YAg3C (Pm-3m), on the lattice of ScAg3C by MACE-MPA-0 (machine-learned potential) -> lowest zone-centre optic mode frequency (negative when imaginary) -115.9 1/cm
tetragonal NiO (P4$_{2}$/mmc, tetragonal), +2% uniaxial strain parallel to [100] by DFT (PBE) -> lowest zone-centre optic mode frequency (negative when imaginary) 205.8 1/cm
orthorhombic In$_{3}$PAs$_{2}$ (Imm2, orthorhombic) by GFN1-xTB (tight binding) -> lowest zone-centre optic mode frequency (negative when imaginary) 26.38 1/cm
tetragonal Cd$_{2}$HgS$_{3}$ (I$\bar{4}$m2, tetragonal) by PET-OMat-S+D3(BJ) (machine-learned potential) -> lowest zone-centre optic mode frequency (negative when imaginary) 31.46 1/cm